Computed values

TiCl4 on Si-terminated C54 TiSi2(111) with a preadsorbed titanium density of 17.6 × 10¹⁴ atoms/cm², 1.36 nm² cell / rev-vdW-DF2 (remark: it may split as it lands) / shortest bond from adsorbate Ti to surface Ti 2.69 Å / shortest bond from adsorbate Cl to surface Ti 2.37 Å / longest Ti-Cl bond length within the adsorbate 2.63 Å
TiI4 on Al-terminated Al3Ti(110) / rev-vdW-DF2 / shortest bond from adsorbate Ti to surface Ti 2.85 Å / shortest bond from adsorbate Ti to surface Al 3.04 Å / shortest bond from adsorbate I to surface Al 2.73 Å / Ti-I bond length within the adsorbate 2.87 Å
adsorbed Ti(C2H4)F3 on the Al-terminated γ-TiAl(110) surface / rev-vdW-DF2 / shortest bond from adsorbate Ti to surface Ti 2.66 Å / shortest bond from adsorbate Ti to surface Al 2.71 Å / shortest bond from adsorbate C to surface Al 2.07 Å / shortest bond from adsorbate F to surface Al 1.85 Å / Ti-C bond length within the adsorbate 2.34 Å / C-C bond length within the adsorbate 1.54 Å